DFT results

V3Rh [Immm, #71]
functional: r²SCAN
wavelength of the reflectance dip: 460 nm
reflectance at the dip: 56 %

YZn3 [Cmcm, #63]
functional: r²SCAN
C_abs/V of a small sphere in water (400–700 nm): 22 μm²/μm³
C_abs/V of a small sphere in water (700–1350 nm): 4.2 μm²/μm³

La2Rh3Cu7 [P2/m, #10]
functional: r²SCAN
ε_2^inter(0.5 eV): 46
ε_2^inter(0.75 eV): 39
ε_2^inter(1 eV): 38
ε_2^inter(1.25 eV): 36
ε_2^inter(1.5 eV): 35
ε_2^inter(2 eV): 24

ZrSiP2 [Pm]
functional: HSE
calculated VBM–CBM gap: 0.0 eV

Na2NiMn2O6 [C2/m, #12]
functional: r2SCAN+U
effective density of states for holes at room temperature: 4.3e+20 cm⁻³
separation of the two highest valence bands in the VBM spin channel: 0.16 eV
energy separation between the spin-up and spin-down valence-band maxima: 0.54 eV

Y2Cu4Ga3Al [P-4m2]
functional: r²SCAN
wavelength of the reflectance dip: 520 nm
reflectance at the dip: 39 %

KTlCdF4 [I4mm, #107]
functional: r²SCAN
average atomic basin volume of potassium from Bader analysis: 20.4 Å^3
average atomic basin volume of thallium from Bader analysis: 30.2 Å^3
average atomic basin volume of cadmium from Bader analysis: 13.4 Å^3
average atomic basin volume of fluorine from Bader analysis: 16.0 Å^3

AuSH [Aem2]
functional: r2SCAN+rVV10
electron effective mass for density of states calculations: 1.3 m0
effective conduction band density of states (300 K): 3.7e+19 cm⁻³
gap to the next-higher conduction band: 0.06 eV
m_h: 0.36 m0
valence-band density-of-states effective mass: 0.50 m0
effective density of states for holes at room temperature: 9e+18 cm⁻³